According to HSE06 on r2SCAN+rVV10 geometries, monolayer GaSe-type InS on a polar α-In2Se3-type In2S3 monolayer (1×1 on 1×1 cells, the polar layer strained to fit, as the polar layer's dipole switches from away from GaSe-type InS to toward it) (remark: not checked against measurements) has a change in the mean electrostatic potential at GaSe-type InS's atoms relative to the polar layer's of 1.663 V.